DFT results

PtB2O4 (space group C2/c) by r²SCAN → mean distance from the Pt site to its 4 nearest neighbours 2.196 Å
platinum diarsenide (space group C2/c) by r²SCAN → mean distance from the Pt site to its 4 nearest neighbours 2.430 Å